- the reaction RuH2* → RuH* + H* on Al/Ru-terminated RuAl(110): harmonic transition-state theory on r²SCAN+rVV10//rev-vdW-DF2 (remark: the same calculation in rev-vdW-DF2 missed its lab check on barriers; the slab's lower magnetic state isn't used) log10(k_rev/s⁻¹) at 300 °C, per site at unit coverages 8.2
- H_i near the interface of Al0.5Ga0.5N grown pseudomorphically on GaN(0001), interface 2: Al0.5Ga0.5N on the (000-1) N-terminated face of GaN, site 5.1 Å into the GaN, bonded to 1 N at q = +1, to 3 Ga at q = -1: HSE06 (remark: one site in one model; its depth differs with its charge; this method missed its lab check; includes rebonding) ΔQ (+1/-1) 7.6 amu^½ Å
- adsorbed CO on Ge(110):H with every surface Ge site bearing one H, not dissociated, surface concentration 0.74E14 cm-2: rev-vdW-DF2//r²SCAN+rVV10 (remark: not checked against measurements) adsorption energy (negative if bound) -0.09 eV
- intermediate in the aqueous oxidation of Si(OH)F2-GeH3 (a cluster model of SiGe) by HO2⁻ at the Si-Ge bond, 3 further explicit waters, etchant at 1 mol/L, multistep oxidation; at this point: adduct: ωB97M-V/SMD//B3LYP-D4 Wiberg bond index of the Si–Ge bond to the leaving group 0.82, IAO partial charge of the central Si 1.65 e, leaving Ge atom charge (IAO) 0.09 e